Computed values

hexagonal Ge₂Sb₂Te₅ (P3̄m1) / r2SCAN+rVV10 / density: 6.27 g/cc / energy above the convex hull of competing phases: 29 meV/atom / energy of cohesion: 2.99 eV per atom / electronic DOS g(EF): 0.06 per eV per atom [expt.: density = 6.35 g/cm³ (trigonal, single crystal, X-ray density)]
In₁₇RuSe₂₇ (P1) / r2SCAN+rVV10 / density: 5.92 g/cc / energy above the convex hull of competing phases: 30 meV/atom / energy of cohesion: 3.40 eV per atom
Zr3InC (Pm-3m) / r²SCAN / density: 6.98 g/cc / energy above the convex hull of competing phases: 36 meV/atom / energy of cohesion: 6.06 eV per atom / electronic DOS g(EF): 0.45 per eV per atom
Bi₃InTe₆ (R3m) / r2SCAN+rVV10 / density: 7.35 g/cc / energy above the convex hull of competing phases: 11 meV/atom / energy of cohesion: 2.83 eV per atom